When the gas-phase ligand exchange Ru(EtCp)(dmpd) + AlH3 → RuH(dmpd) + AlH2(EtCp) (dmpd: 2,4-dimethylpentadienyl) is calculated with transition-state theory with Eckart tunneling on ωB97M-V//ωB97X-D3(BJ) (remark: not checked against measurements; in ωB97M-V at 300 °C it's limited by the products' separation, so only an upper bound; one step's saddle wasn't found in DFT), the decadic logarithm of the fraction of reactive collisions in the infinite-pressure limit at 100 °C is -27.7, the decadic logarithm of the fraction of reactive collisions in the infinite-pressure limit at 200 °C is -21.2, the decadic logarithm of the fraction of reactive collisions in the infinite-pressure limit at 300 °C is -17.0 and the decadic logarithm of the fraction of reactive collisions in the infinite-pressure limit at 400 °C is -14.0. We ran rev-vdW-DF2 on TaF5 on Ir(111) with one fcc-hollow O per four surface Ir atoms in a (2×2) arrangement (coverage 0.98 per nm², intact) (remark: not checked against measurements; counts from the monomer, though the vapour can be largely dimers; a bond of the surface opens) and found that its adsorption energy (negative if bound) is -1.09 eV. When gaseous Nb(NtBu)F (name: (tert-butylimido)fluoroniobium) is calculated with ωB97M-V//ωB97X-D3(BJ) (remark: a ground state's spin is unsure; spin-contaminated), the E(anion//anion) − E(anion//neutral) is -0.18 eV. We ran PBEsol + dilute-defect thermodynamics on an Al interstitial in Zr3Al in No. 221 (remark: not checked against measurements; a host atom left its site as it relaxed) and found that its effective defect formation energy in the stoichiometric compound at low temperature is 4.09 eV. We ran B2GP-PLYP-D3(BJ)//ωB97X-D3(BJ) on the gas-phase dissociative ionization e⁻ + TiH3(SH) → TiH3⁺ (rearranged) + SH + 2 e⁻ (remark: not checked against measurements) and found that its minimum energy thermochemically required for the reaction at 0 K is 10.33 eV. When wurtzite GaN with Gd on 16.7% of the cation sites ((0001) film at -1% biaxial strain, one quasi-random Ga40Gd8N48 cell) is calculated with PBEsol (remark: not checked against measurements), the ε11^S (static, ⊥ c) is 11.22 and the c-axis static dielectric constant, strain-clamped is 13.01. When RuO4 adsorbed on a full inhibitor layer of acetylacetone (enol) (bound by Hacac → C5H7O2* + ½ H2; 2.7 per nm²) on pristine Cu(111) (1.48 nm² cell, gas at 10 Pa) is calculated with transition-state theory on rev-vdW-DF2//r2SCAN+rVV10 (remark: not checked against measurements; the inhibitors move aside, over an unknown barrier; with estimated vibrations), the log10 of the equilibrium site occupancy (fraction of sites) by the intact molecule at 250 °C, neglecting reactions is 0.0. When tetrakis(dimethylamido)hafnium adsorbed on a full inhibitor layer of hexafluoroacetylacetone (enol) (bound by Hhfac → C5HO2F6* + ½ H2; 2.0 per nm²) on pristine W(110) (1.48 nm² cell) is calculated with rev-vdW-DF2//r2SCAN+rVV10 (remark: not checked against measurements), the E_ads of the molecule (negative = bound) is -0.84 eV. We ran r2SCAN+rVV10 on an NbOI2-type monolayer of NbOCl2 (in a form with the cell's two metals shifted opposite ways, on the polar form's lattice) (remark: not checked against measurements) and found that its total energy with respect to the polar structure is 9.00 meV per 8-atom cell. We ran B2GP-PLYP-D3(BJ)//ωB97X-D3(BJ) on the gas-phase dissociative ionization e⁻ + Zr(NEt2)2 → Zr(NEt2)⁺ (rearranged) + NEt2 + 2 e⁻ (remark: not checked against measurements; a ground state's spin is unsure) and found that its minimum energy thermochemically required for the reaction at 0 K is 9.36 eV. When a cluster of 6 Cu atoms on Si(100)-(2×1) whose dimers each bear one NH2 group and one H atom, with the NH2 groups confined to one side of the row (unreacted with the surface) is calculated with rev-vdW-DF2 (remark: the same calculation in r2SCAN+rVV10 missed its lab check; an atom lies within the surface; a larger cell may hold a lower, longer shape; rests on an intact structure that is metastable against reacting with the surface; the flat form isn't level), the energy of the heaped or upright form less the flat-lying form is -0.45 eV. We ran LDA on wurtzite Ga0.75Sc0.25N alloyed with In at 16.7% of the cation sites (stress-free, one quasi-random Ga28Sc12In8N48 cell, single domain) (remark: not checked against measurements) and found that its elastic constant C11 is 280 GPa, its elastic constant C12 is 139 GPa, its elastic constant C13 is 123 GPa, its elastic constant C33 is 250 GPa and its elastic constant C44 is 71 GPa. We ran r2SCAN+rVV10 on r2SCAN geometries on a single interstitial Na atom in a-Na2Si2O5 (charge +1, mean over cells) (remark: not checked against measurements; a learned potential made the glass) and found that its barrier for 10 Å migration out of its deepest site is 0.90 eV. When the etch step NF3(g) → F (on 3 Ag) + NF2 (near the surface, with no covalent bond to it) (NF3 breaking its N-F bond) on pristine Ag(111) surface (1.15 nm² cell) is calculated with rev-vdW-DF2//r2SCAN+rVV10 (remark: not checked against measurements; a structure isn't fully relaxed; the path was followed in a higher electronic state), the E(TS) − E(adsorbed state) is 0.15 eV, the transition-state energy vs. reactants at infinite separation is 0.04 eV, the barrier height for the reverse reaction is 0.94 eV and the max_(i<j) (Ej − Ei) along the reaction path is 0.15 eV. We ran r2SCAN+rVV10 on the reaction O-H* + HfCp(NMe2)3 → O-Hf(C5H5)(NMe2)2* + HNMe2 (HfCp(NMe2)3 = (cyclopentadienyl)tris(dimethylamido)hafnium) on amorphous HfO2 with 6.7 OH per 100 Å² of surface (1.19 nm² cell) (remark: not checked against measurements; one patch of a glass that a learned potential made) and found that its reaction energy to the adsorbed products, relative to the separated reactants is -2.47 eV, its net reaction energy with reactants and products at infinite separation is -1.68 eV, its ΔE_rxn (separated reactants → separated products, surface annealed) is -1.89 eV and its E_des of the gaseous product is 0.79 eV. When ZrNbP in No. 62 (r2SCAN structure, axes b < a < c) is calculated with LAK, the areal ballistic conductance for transport normal to the (111) plane is 0.353 ×10¹⁵ S/m². When the reaction O-H* + Ru(EtCp)(NC4H4) → O-Ru(EtCp)* + pyrrole (Ru(EtCp)(NC4H4) = (ethylcyclopentadienyl)(pyrrolyl)ruthenium) on amorphous Al2O3 with 7.2 OH per 100 Å² of surface (1.11 nm² cell) is calculated with optB88-vdW//r2SCAN+rVV10 (remark: r2SCAN+rVV10 missed its lab check on barriers; a lower path may exist; one patch of a glass that a learned potential made; the slab has a lower form), the surface reaction barrier starting from the adsorbed state is 1.71 eV and the ETS − E(separated reactants) is -0.47 eV. We ran RPBE on rescaled r2SCAN geometries on a self-supporting film (orientation (001), thickness 1.19 nm) of PtSi in No. 62 (16 atomic layers, both faces Si-terminated and cut 0.66 Å above the next Pt layer, 300 K, current along [010]) (remark: not checked against measurements) and found that its ballistic conductance per unit width at E − EF = -0.2 eV is 7.99 G₀/nm, its ballistic conductance per unit width at E − EF = -0.1 eV is 7.54 G₀/nm, its ballistic conductance per unit width at E − EF = +0.1 eV is 7.18 G₀/nm and its ballistic conductance per unit width at E − EF = +0.2 eV is 8.52 G₀/nm. We ran r2SCAN+rVV10 on r2SCAN geometries on an extra K atom in porous organosilicate glass (SiCOH) with two methyl groups to three Si (charge 0, mean over cells) (remark: not checked against measurements; the glass is a bond-switching model; charge or spin leaves the guest in some cells) and found that its barrier for 10 Å migration out of its deepest site is 0.33 eV. When the elementary step MoOI* → MoO* + I* on Si-terminated MoSi2(10-11) (hexagonal phase) is calculated with harmonic transition-state theory on r2SCAN+rVV10//rev-vdW-DF2 (remark: the same calculation in rev-vdW-DF2 missed its lab check on barriers), the log10(kf/s⁻¹) at 200 °C is 3.5, the log10(kf/s⁻¹) at 300 °C is 5.1 and the log10(kf/s⁻¹) at 400 °C is 6.2. We ran rev-vdW-DF2 on MoO2Br(ads) → MoO2(ads) + Br(ads) on the Mo(110) surface (remark: this method missed its lab check; an earlier saddle may be higher) and found that its activation barrier relative to the adsorbed reactant is 0.29 eV. We ran HSE06 on wurtzite Zn0.67Mg0.33O with La on 12.5% of the cation sites and compensating vacancies on 6.25% of the cation sites (stress-free, one quasi-random Zn23Mg16La6O48 cell) (remark: the same calculation in r2SCAN+rVV10 missed its lab check) and found that its in-plane optical dielectric constant (perpendicular to c) is 3.41 and its electronic dielectric constant along [0001] is 3.43. When the reaction HfCp2Me2 → Hf(C5H5)2Me* + Me* (HfCp2Me2 = bis(cyclopentadienyl)dimethylhafnium) on amorphous Ta2O5 with 4.7 OH per 100 Å² of surface (1.27 nm² cell) is calculated with HSE06-D3(BJ)//r2SCAN+rVV10 (remark: r2SCAN+rVV10 missed its lab check on barriers; one patch of a glass that a learned potential made; the slab has a lower form), the surface reaction barrier starting from the adsorbed state is 0.87 eV and the ETS − E(separated reactants) is -0.71 eV. We ran r2SCAN on Ni incorporated on the Nb sublattice in NbSi2 in No. 180 (remark: not checked against measurements) and found that its defect formation energy relative to the lowest-energy Ni site at the Nb-rich limit where a native defect becomes spontaneous is 3.63 eV, its defect formation energy relative to the lowest-energy Ni site at the Si-rich limit where a native defect becomes spontaneous is 0.00 eV and its formation energy relative to the most stable Ni site, at the midpoint of the chemical potential range is 0.22 eV.